Within transition-state theory on ωB97M-V//r²SCAN+rVV10, the reaction Si-H* + HfCpCl3 → Si-Cl* + HfH(C5H5)Cl2 (HfCpCl3 = trichloro(cyclopentadienyl)hafnium) on H-terminated Si(100)-(2×1), one H per surface dimer atom (1.18 nm² supercell, gas pressure 10 Pa) (remark: r2SCAN+rVV10 missed its lab check on sticking probabilities) is found to have an activation energy for reaction out of the adsorbed state from the Arrhenius equation at 250 °C of 1.22 eV, a log10 of the rate constant from the adsorbed state in s⁻¹ at 250 °C of 0.1, a log10 kr (reverse reaction, kr in s⁻¹) at 250 °C of 8.8 and a log10 of the fraction of impinging molecules that react at 250 °C of -12.5.
An In atom (bonded to 6 O; 2.53 Å from the defect) (the higher in coupling of 2 such) at interstitial H (charge +1; as a hydroxyl; nearest metals In at 2.5 Å, In at 2.5 Å, In at 3.0 Å, In at 3.0 Å and In at 3.0 Å) in amorphous In-Ga-Zn oxide (In:Ga:Zn = 5:1:3) was studied in HSE06 on r²SCAN geometries (remark: such values missed their lab check, which had only other elements; a learned potential made the glass), where its quadrupole coupling constant C_Q of ¹¹⁵In equals -82 MHz.
The reaction [C4H10O3P]H* + Hf(NMe2)4 → [C4H10O3P]Hf(NMe2)3* + HNMe2 (Hf(NMe2)4 = tetrakis(dimethylamido)hafnium) at a full inhibitor layer of butylphosphonic acid (bound by BuPO3H2 → PC4H10O3* + ½ H2; 5.7 per nm²), less one molecule per cell, on bare Ru(0001) (1.57 nm² cell) was studied in optB88-vdW//r²SCAN+rVV10 (remark: not checked against measurements; a lower path may exist; an inhibitor lifts off the surface, over an unknown barrier; from a constrained structure, not a true saddle; the reference layer relaxed to a lower form), where its apparent activation energy relative to the separated reactants equals 0.10 eV and its reaction barrier from the adsorbed state equals 0.95 eV.
the reaction Rh(C2H5)Cl2* → RhCl2* + C2H5* on Rh(111) was studied in RPBE//rev-vdW-DF2, where its forward activation barrier from the adsorbed reactant equals 0.75 eV.
Within r2SCAN, the recoil ejection of P from the surface of (110) face of GaP with no adsorbed species (P atom 0.01 Å below the topmost atom, with 3 P-Ga bonds to the surface, recoil along the outward surface normal, 1.25 nm² cell, 0 K) is found to have a mean length of its P-Ga bonds to the surface (before the kick) of 2.33 Å, a QTAIM charge of the kicked P atom prior to the kick of -0.76 e and a mean Bader charge on the bonded Ga neighbors before the kick of 0.81 e.
Within r²SCAN+rVV10//rev-vdW-DF2, the reaction CNH* → NH* + C* on N-terminated ε-TaN(10-11) (remark: not checked against measurements) is found to have an energy of reaction with all species adsorbed separately of -0.50 eV.
An O atom (bonded to 4 In; to 3 In without the defect; 3.73 Å from the defect) at an O vacancy holding one H (charge -1; as H on metal; the missing O was bonded to 2 In and 1 Ga; nearest metals In at 2.0 Å, In at 2.0 Å, In at 3.4 Å, In at 3.4 Å and In at 3.5 Å) in amorphous In-Ga oxide (In:Ga = 3:1) was studied in HSE06 on r²SCAN geometries (remark: such values missed their lab check; a learned potential made the glass; metals trap two of the electrons, and in HSE06 such forms are almost never as stable as charge +1), where its C_Q(¹⁷O) equals -1.37 MHz.
Within LDA on rescaled PBEsol geometries, the B step edge (close-packed, triangular microfacet) on the (111) face of nickel disilicide (NiSi₂) (fluorite structure, unreconstructed, terrace ending in a whole Si-Ni-Si layer, one layer high, from the vicinal (221) surface with terraces 11.0 Å wide, third lowest-energy edge termination in PBEsol at midway chemical potentials, whose least coordinated atom is Si with 4 neighbours, with 1 more Si atom per period than the crystal and its terraces would have) (remark: such dipoles came out smaller than the few measured ones) is found to have a step-induced dipole moment μ per edge repeat (μ > 0 lowers the work function) of -0.356 D.
an O vacancy holding one H in amorphous In-Ga oxide (In:Ga = 1:5) (charge +1, with H bonded to Ga at 1.55 Å, and 2.79 Å from the nearest O) was studied in r2SCAN (remark: a learned potential made the glass; this method's wavenumbers just missed their lab check), where its highest hydrogen mode frequency, harmonic equals 1968 cm^-1 and its Bader charge of H equals -0.38 e.
Within PBE0-D3(BJ)//ωB97X-D3(BJ), the gas-phase dissociation TaCl4(OMe) → TaCl3(OMe) + Cl (remark: not checked against measurements) is found to have a dissociation energy at 0 K of 3.91 eV.
the gas-phase dissociative ionization e⁻ + SnMe(vinyl) → Sn(vinyl)⁺ + CH3 + 2 e⁻ was studied in ωB97M-V//ωB97X-D3(BJ) (remark: not checked against measurements), where its thermodynamic threshold energy at 0 K equals 9.08 eV.
An O atom (neighbours In at 2.13 Å (which has 5 O), In at 2.16 Å (5 O), Ga at 2.20 Å (5 O), In at 2.33 Å (5 O); 2.44 Å from the defect) at an O vacancy (charge +2; the missing O was bonded to 4 In; nearest metals In at 2.1 Å, In at 2.5 Å, In at 2.6 Å, In at 2.7 Å and Zn at 3.6 Å) in amorphous InGaZnO_x (In/Ga/Zn molar ratio 2/1/1) was studied in r2SCAN (remark: not checked against measurements; a learned potential made the glass; without the cell's charged background, about 0.2 eV higher per unit of positive charge; with the core hole its sign may differ), where its initial-state O 1s core-level binding energy shift relative to the O average in the defect-free film equals 0.51 eV and its initial-state ΔBE(O 1s) vs. the same atom without the defect equals 0.55 eV.
Within r²SCAN+rVV10, a loss peak (mostly the O-H stretch of hydrogen-bonded OH bonded to two Hf) in the infrared difference spectrum (after less before, reacting groups only, field normal to the surface, 20 cm-1 line width) of the step OH* + aniline → NHPh* + H2O on hydroxylated (1̄11) surface of monoclinic HfO₂ with 2.3 terminal OH/nm² and 2.3 bridging OH/nm² (lateral cell size 1.3 nm²) (remark: such values missed their lab check in r2SCAN+rVV10; the product may have lower forms) is found to have a harmonic wavenumber of 3112 cm^-1.
Within HSE06, Re_Ti defect in a free-standing TiS₃ monolayer (remark: depends on the cell's size; such values missed their lab check) is found to have a (0/1−) CTL above the VBM of 1.28 eV, a (0/1−) CTL below the CBM of -0.19 eV and a charge-state transition energy E(0/-1) on the absolute vacuum scale of -4.49 eV.
Within r2SCAN, an In atom (bonded to 5 O; 3.11 Å from the defect) at interstitial H (charge -1; as a hydroxyl; nearest metals In at 2.6 Å, In at 2.7 Å, In at 2.7 Å, Zn at 2.8 Å and Ga at 2.9 Å) in amorphous InGaZnO_x (In/Ga/Zn molar ratio 5/1/6) (remark: such values missed their lab check, which had only other elements; a learned potential made the glass; metals trap two of the electrons, and in HSE06 such forms are almost never as stable as charge +1; includes a lasting rearrangement of the glass) is found to have a quadrupole coupling constant C_Q of ¹¹⁵In of -119 MHz and an electric field gradient asymmetry parameter of 0.47.
Within PBEsol ΔSCF on r²SCAN+rVV10 geometries, an N atom (bonded to 2 H and C, and to Zr of the surface; donating an H bond to O) of intact adsorbed aniline on monoclinic ZrO₂(1̄11) hydroxylated to 4.5 bridged OH groups/nm² (0.75 nm⁻² coverage) (remark: not checked against measurements; a bond of the surface opens) is found to have a N 1s photoemission binding-energy shift ΔEb from the N site bonded to 2 H and C in an isolated aniline molecule of -0.91 eV.
Within r²SCAN ΔSCF, an O atom (neighbours Ga at 1.86 Å (which has 4 O), Zn at 1.94 Å (4 O), In at 2.32 Å (6 O), In at 2.40 Å (6 O)) in amorphous InGaZnO4 of low density (5.53 g/cm³) (defect-free, quenched sample 4) (remark: not checked against measurements; a learned potential made the glass) is found to have a XPS chemical shift ΔEb of the O 1s level relative to its mean in the defect-free film of -0.01 eV.
isolated Zr atom on a suspended pristine 1T-SnS₂ monolayer (saddle-point geometry for through-sheet diffusion) was studied in r²SCAN+rVV10, where its deformation energy, E_def, of the 2D sheet equals 6.73 eV.
an adlayer of CO on Sc/Si-terminated ScSi(010) (axes c < a < b) (1.16 nm² cell) was studied in RPBE//rev-vdW-DF2 (remark: not checked against measurements; the surface itself rearranges; the program warned about an electronic state), where its mean adsorption energy per adsorbate at 13.8 per nm² (negative values mean binding) equals -0.30 eV.
Within r²SCAN+rVV10, a Si DB with three Si nearest neighbours near the interface of Si(001)/SiO₂/HfO₂ (0.6 Å into the Si from interface 4, the lower (001) face of Si against SiO2, total charge 0, reaction: Si-H + H2O → Si-OH + H2) (remark: one path at one site in one model; an end point may not be fully relaxed; the path dips below its start; not checked against measurements) is found to have an activation barrier in the forward direction of 1.53 eV.
Within r²SCAN-D4//ωB97X-D3(BJ), dissociative electron capture by gaseous Mo(NH₂)₂ to form the Mo(NH₂)⁻ anion and neutral NH₂ (remark: not checked against measurements) is found to have a thermodynamic threshold energy at 0 K of 3.08 eV.
the aqueous cleavage of the Si-O bond of Si(OH)3-OSiH3 (a cluster model of SiO2) by H3PO4 with H3O⁺ (3 further explicit waters, etchant at 1 mol/L, its parts already together, associative path) was studied in r²SCAN-D4/SMD//B3LYP-D4 (remark: this method missed its lab check), where its Gibbs free energy of the product complex relative to the separated reactants at 25 °C equals 22.7 kJ/mol.
Within rev-vdW-DF2, adsorbed MoO₂F₂ on Mo(110) with preadsorbed B at 23.2 atoms/nm² (simulation cell of 1.12 nm² in the surface plane) is found to have a net Bader charge of the adsorbate of -0.07 e, an adsorption-induced work function shift Δφ of 0.18 eV and a highest unscaled harmonic adsorbate frequency ω_max of 1003 cm^-1.
Within rev-vdW-DF2, the transition state for diffusion of H into the Si-terminated tetragonal MoSi2(112) surface (1.2 H atoms/nm², between its most stable site up to 2.15 Å deep and that 2.15 to 4.3 Å deep) is found to have a signed vertical distance of H above the clean slab's top atoms of -3.18 Å, a minimum H–Mo interatomic distance of 1.74 Å, a minimum H–Si interatomic distance of 1.76 Å and a Bader charge on H of -0.55 e.